Calculated properties

Task: estimate the HSE06 hybrid DFT result for C on O's site next to N on O's site in monoclinic ZrO2 in P21/c (charge 0, spin 1/2, on the O site with 4 Zr at a mean 2.21 Å and the O site with 3 Zr at a mean 2.09 Å, about C1 symmetry, nucleus: Zr with 6 O at 2.07 to 2.31 Å and 1 C at 2.41 Å, 3.69 Å from the atom with the most spin) (remark: this charge is never the stable one; the isotropic part is numerically unsure by about 3 MHz; the isotropic part lacks core polarization).
Answer: isotropic ⁹¹Zr hyperfine coupling a -8.20 MHz